crystal & space group & functional & net magnetic moment μ [μB per atom] & experimental value \\
\hline
Fe-Ni compound FeNi3 & No. 44 & r2SCAN meta-GGA & 1.26 & FeNi3 (Cu3Au type, Pm-3m): saturation moment per atom = 1.2 μB (ordered, approximate) \\
Sr2Ca6Mn7TiO24 & P1 & r²SCAN+U & 0.07 & - \\